[ωB97M-V/SMD//B3LYP-D4] the second transition state in the aqueous cleavage of the Ga-N bond of Ga(OH)2(H2O)-NHGa(OH)2(H2O) (a cluster model of GaN) by Cl⁻, 3 further explicit waters, etchant at 1 mol/L, a path on which the metal first binds the new group; at this point: Ga-N breaks: Ga-N Wiberg bond order (bond to the leaving group) = 0.11, intrinsic atomic orbital charge on the central Ga = 1.18 e, intrinsic atomic orbital charge on the leaving N = -0.99 e
[ωB97M-V/SMD//B3LYP-D4] first transition state in the aqueous cleavage of the Ga-N bond of Ga(OH)2(H2O)-NHGa(OH)2(H2O) (a cluster model of GaN) by HO2⁻ (keeping its O-O bond), 3 further explicit waters, etchant at 1 mol/L, a path on which the metal first binds the new group; at this point: Ga-O forms and H transfer: Ga-N Wiberg bond order (bond to the leaving group) = 0.49, intrinsic atomic orbital charge on the central Ga = 1.28 e, intrinsic atomic orbital charge on the leaving N = -0.95 e, Ga-O Wiberg bond order (forming bond) = 0.36
[ωB97M-V/SMD//B3LYP-D4] intermediate of the Ga(OH)2(H2O)-NH2 + HF reaction (GaN cluster model, Ga–N cleavage, in water), 3 further explicit waters, etchant at 1 mol/L, a path on which the metal first binds the new group; at this point: with the bond whole and a new group other than water on the metal: Ga-N Wiberg bond order (bond to the leaving group) = 0.49, intrinsic atomic orbital charge on the central Ga = 1.43 e, intrinsic atomic orbital charge on the leaving N = -0.80 e, Ga-F Wiberg bond order (new bond) = 0.57
[ωB97M-V/SMD//B3LYP-D4] second transition state for Ga–N bond cleavage by aqueous F⁻ in the GaN cluster model Ga(OH)2(H2O)-NHGa(OH)2(H2O), 3 further explicit waters, etchant at 1 mol/L, a path on which the metal first binds the new group; at this point: Ga-N breaks: Ga-N Wiberg bond order (bond to the leaving group) = 0.10, intrinsic atomic orbital charge on the central Ga = 1.36 e, intrinsic atomic orbital charge on the leaving N = -0.99 e
[ωB97M-V/SMD//B3LYP-D4] the first transition state in the aqueous cleavage of the Ga-N bond of Ga(OH)2(H2O)-NHGa(OH)2(H2O) (a cluster model of GaN) by H2SO4, 3 further explicit waters, etchant at 1 mol/L, its parts already together, a path on which the metal first binds the new group; at this point: Ga-O forms and H transfer (remark: the vibrations don't confirm a saddle): Ga-N Wiberg bond order (bond to the leaving group) = 0.52, intrinsic atomic orbital charge on the central Ga = 1.36 e, intrinsic atomic orbital charge on the leaving N = -0.95 e, Ga-O Wiberg bond order (forming bond) = 0.08
[ωB97M-V/SMD//B3LYP-D4] intermediate of the Ga(OH)2(H2O)-NHGa(OH)2(H2O) + HCl reaction (GaN cluster model, Ga–N cleavage, in water), 3 further explicit waters, etchant at 1 mol/L, its parts already together, a path on which the metal first binds the new group; at this point: with the bond whole and a new group other than water on the metal: Ga-N Wiberg bond order (bond to the leaving group) = 0.53, intrinsic atomic orbital charge on the central Ga = 1.22 e, intrinsic atomic orbital charge on the leaving N = -0.95 e, Ga-Cl Wiberg bond order (new bond) = 0.82
[ωB97M-V/SMD//B3LYP-D4] first transition state for Ga–N bond cleavage in Ga(OH)2(H2O)-NH2 (GaN cluster model) by HF in water, 3 further explicit waters, etchant at 1 mol/L, a path on which the metal first binds the new group; at this point: Ga-F forms and 3 H transfers: Ga-N Wiberg bond order (bond to the leaving group) = 0.42, intrinsic atomic orbital charge on the central Ga = 1.32 e, intrinsic atomic orbital charge on the leaving N = -0.78 e, Ga-F Wiberg bond order (forming bond) = 0.21